tetragonal zinc antimonite (space group P42/mbc), Al-for-Zn substitution (Al_Zn), 1 out of 4 by r2SCAN+rVV10 -> substitution energy -3.0 eV
triclinic Mo2 Nb1 S8 W1 (space group P1), P-for-S substitution (P_S) (site 5 of 8), 1 out of 24 by DFT (PBEsol) (remark: doubtful: it includes the strain energy of another functional's geometry) -> substitution energy 1.8 eV
CsCl-type CoFe, B-for-Co substitution (B_Co), 1 out of 16 by MACE-MPA-0 (machine-learned potential) -> substitution energy 1.5 eV
orthorhombic Ge1 Pt2 Si1 (space group Pmc21), In-for-Ge substitution (In_Ge), 1 out of 8 by DFT (PBEsol) (remark: doubtful: it includes the strain energy of another functional's geometry) -> substitution energy 0.1 eV
hexagonal Mo1 Se4 W1 (space group P-6m2), Ta-for-Mo substitution (Ta_Mo), 1 out of 4 by rev-vdW-DF2 -> substitution energy -0.3 eV
monoclinic Cd1 Hg2 Te3 (space group C2), Mg-for-Hg substitution (Mg_Hg), 1 out of 8 by optB86b-vdW (remark: doubtful: it includes the strain energy of another functional's geometry) -> substitution energy -1.4 eV
monoclinic Al3 As1 P1 Sb1 (space group Cm), Ge-for-Sb substitution (Ge_Sb), 1 out of 6 by DFT (PBE) (remark: doubtful: it includes the strain energy of another functional's geometry) -> substitution energy 0.6 eV
Cr3Si-type Nb3Sb, Ge-for-Sb substitution (Ge_Sb), 1 out of 8 by DFT (PBEsol) -> substitution energy 0.1 eV
hexagonal As4 Mg1 Rh6 (space group P-6m2), Ni-for-Rh substitution (Ni_Rh) (4-fold site), 1 out of 18 by DFT (PBEsol) -> substitution energy 0.4 eV
cubic Mo1 Ni1 Si1 (space group F-43m), Pd-for-Ni substitution (Pd_Ni), 1 out of 8 by PET-OMat-S (machine-learned potential) -> substitution energy 0.4 eV
monoclinic Al1 In1 N2 (space group Cm), As-for-N substitution (As_N) (site 4 of 4), 1 out of 16 by PET-MAD-S 1.6 (machine-learned potential) -> substitution energy 3.1 eV
orthorhombic C1 Li1 (space group Immm), Ca-for-Li substitution (Ca_Li), 1 out of 16 by DFT (PBE) (remark: doubtful: it includes the strain energy of another functional's geometry) -> substitution energy 1.0 eV
γ-InSe (space group R3m), Ga substituting for In (site 1 of 2), 1 in 14 by DFT (LDA) (remark: doubtful: it includes the strain energy of another functional's geometry) -> substitution energy 0.0 eV
Ru2GeSi (space group P21), Mn substituting for Ru (next to 3 Ge, 6 Ru and 4 Si), 1 in 16 by DFT (r2SCAN) (remark: doubtful: it includes the strain energy of another functional's geometry) -> substitution energy 0.5 eV
aluminium nitride, Sn-for-Al substitution (Sn_Al), 1 out of 24 by DFT (LDA) -> substitution energy 5.7 eV
HfGeO4 (space group I41/a), Cl substituting for O, 1 in 16 by DFT (PBEsol) (remark: doubtful) -> substitution energy 5.4 eV